Computed values

Q: What does SevenNet-l3i5+D3(BJ) (machine-learned potential) give for GaAlSc8N10 in #166 (remark: doubtful: the cell and its end members may not have kept one structure)?
A: The energy of mixing from Sc4GaN5 and Sc4AlN5 in the R-3m structure is 0.977 meV/atom.